Computed values

Compound & Space group & Case & Theory & Remark & Result \\
\hline
indium zinc oxide (amorphous, 1 In per 3 Zn) & - & In atom (with a share of the trapped electrons; neighbours O at 2.20, 2.28, 2.29 and 2.31 Å; nearest metal Zn at 2.73 Å; 1.7 Å from the defect) at an O vacancy holding one H (charge -1; as H on metal; the missing O was bonded to 3 In and 1 Zn; nearest metals In at 1.7 Å, Zn at 2.0 Å, Zn at 2.2 Å, Zn at 2.7 Å and Zn at 3.0 Å) & HSE06 ΔSCF on r²SCAN geometries & not checked against measurements; a learned potential made the glass; it may ionize in a larger cell; metals trap two of the electrons, and in HSE06 such forms are almost never as stable as charge +1; without the cell's charged background, about 0.2 eV higher per unit of positive charge & In 3d XPS binding energy shift vs. the mean over In atoms in the defect-free film -0.38 eV \\
one molecule of H2O on freestanding holey graphene with one carbon hexagon removed and the 6 C atoms bordering the hole exchanged for O & - & permeation TS & r²SCAN+rVV10 & within the noise & imaginary vibrational frequency along the pathway with the membrane atoms frozen 76 cm^-1 \\
rock-salt MgO & - & Ce on the Mg site, charge state +2, free-carrier scattering neglected & HSE06 (partly with r²SCAN force constants) + T-matrix and Boltzmann transport & the same calculation in r2SCAN missed its lab check on dopants that give free carriers; the defect's scattering is probably a little low & critical defect concentration for a 10% drop in κ_L at 300 K 1.4e+19 cm^-3; critical defect concentration for a 50% drop in κ_L at 300 K 2.1e+20 cm^-3 \\
β-N4Si3 & - & Fe on the Si site, charge -2, spin 2, about Cs symmetry, nucleus: N with 2 Si at 1.64 to 1.65 Å and 1 Fe at 1.95 Å, 1.95 Å from the atom with the most spin, mean of 2 alike & r²SCAN on HSE06 geometries & - & ¹⁴N quadrupole coupling constant e²qQ/h 0.96 MHz; Voronoi spin population of the atom 0.080 electrons \\
rock-salt NZr & Fm-3m, #225 & P–vacancy defect pair (P_N–V_N), in the lowest-lying minimum on its diffusion path & GGA-PBEsol & not checked against measurements & relaxation volume ΔV_rel 11.5 Å³ \\
a-SiO_x with x = 1.75 (simulation cell: Si40O70) & - & reaction Si-O + HF → Si-F + H-O of one molecule with one Si-O bond, one bond selected for low E_TS, r = 1.63 Å, CN(attacked Si) = 4 O, CN(leaving O) = 2 Si, θ(Si–O–Si) = 119° & r²SCAN+rVV10 & the glass is a bond-switching model & zero-point shift in the energy of the molecular precursor state at the bond (free gas and empty glass as reference) 0.08 eV \\
Si2N2O & Cmc21 & vacancy of O, net spin 0 μB at charge 0 and 1 μB at charge -1 & HSE06 & such energies were too low in their lab check & vertical absorption energy for exciting an electron from the defect at charge -1 to the conduction band 1.90 eV; vertical optical emission energy, defect to valence band, charge -1 before capture 4.70 eV \\
gaseous ReOBr & - & name: bromooxorhenium & r²SCAN-D4//ωB97X-D3(BJ) & not checked against measurements & vertical ionisation energy (VIE) 8.68 eV; AIE 8.66 eV; electron affinity (vertical) 1.71 eV; EA_ad 1.97 eV \\
the reaction Ru(EtCp)2(g) + 1/2 [AlH(CH3)2]3(g) → RuAl(s) + 1/2 Al(CH3)3(g) + 2 cyclo[C(CHCH3)CHCHCHCH](g) + H2(g) + 3/2 CH4(g) & - & - & ωB97M-V with measured sublimation enthalpies and rev-vdW-DF2's formation energy of the solid & this method missed its lab check & enthalpy of reaction at 298 K 1.07 eV \\
loss of one O atom from adsorbed CHCHO to the Ir(211) surface, leaving C2H2* and O* & - & - & harmonic transition-state theory on RPBE//rev-vdW-DF2 & - & log10(k_1/s⁻¹), forward step, T = 200 °C -1.2; log10(k_1/s⁻¹), forward step, T = 300 °C 1.2; log10(k_1/s⁻¹), forward step, T = 400 °C 2.9; log10(k_rev/s⁻¹) at 300 °C, per site at unit coverages -2.7 \\
cubic O3Y2 & Ia-3, #206 & H–H defect pair (H_i–H_i), charge 0, atom: Y with 6 O at 2.18 to 2.64 Å, 3.6 Å from the defect & PBEsol ΔSCF on r²SCAN geometries & such values missed their lab check, which had only other elements & ΔE_B(Y 3d) relative to the same site in the perfect lattice 0.35 eV; Y 3d BE shift referenced to the mean over Y sites in the pristine host 0.32 eV \\
amorphous In-Ga-Zn oxide (In:Ga:Zn = 10:1:1) & - & O atom (bonded to 3 In; to 4 In without the defect; 3.26 Å from the defect) at interstitial H (charge -1; as a hydroxyl; nearest metals In at 2.5 Å, In at 2.8 Å, In at 2.8 Å, Ga at 2.8 Å and Zn at 2.9 Å) & HSE06 on r²SCAN geometries & such values missed their lab check; a learned potential made the glass; it may ionize in a larger cell; metals trap two of the electrons, and in HSE06 such forms are almost never as stable as charge +1; includes a lasting rearrangement of the glass & electric quadrupole coupling constant C_Q of the O-17 nucleus 2.44 MHz \\